{"compound": "orthorhombic ordered Ge0.5Si0.5O2(1 0 0)", "space_group": "No. 65", "system": "12.3 Å film", "method": "DFT-r2SCAN", "ionization energy [eV]": 8.42}
{"compound": "PbSn2Se3", "space_group": "P-3m1", "system": "(11-20) surface, 4.2 Å film", "method": "DFT-PBEsol", "ionization energy [eV]": 4.72}
{"compound": "rutile-type iridium dioxide", "system": "neutral Ir vacancy, under +0.75% of biaxial strain in the (001) plane, 24-atom cell", "method": "DFT-PBEsol", "density of states within about 0.4 eV of the Fermi level [states/eV per atom]": 0.553}
{"compound": "α-elemental iron", "method": "DFT-PBE", "net magnetic moment [μB/atom]": 2.08, "experiment": "saturation moment per atom = 2.219 μB (bcc, extrapolated to 0 K)"}